At the B3LYP-D4/C-PCM with no outer waters level, aqueous [Sc(HO2)2(H2O)4]⁺ (distorted dodecahedral, singlet, ligand bound by 2 O and 2 OH, protonated at coordinated O ×2; ligand, in any protonation state: peroxide) shows a Sc–O(ligand) distance of 2.031 Å, a shortest bond length from Sc to the ligand's OH of 2.239 Å, a longest bond length from Sc to the ligand's OH of 2.257 Å, a shortest bond distance between scandium and an aqua ligand of 2.255 Å and a longest Sc–O(H2O) bond of 2.267 Å.